First-principles data

InAlSe3 (Cmc21), -1.5% biaxial strain in the (010) plane by r2SCAN+D3(BJ) → energy relative to the unstrained cell 4.398 meV/atom, mean in-plane stress, positive in tension -1.842 GPa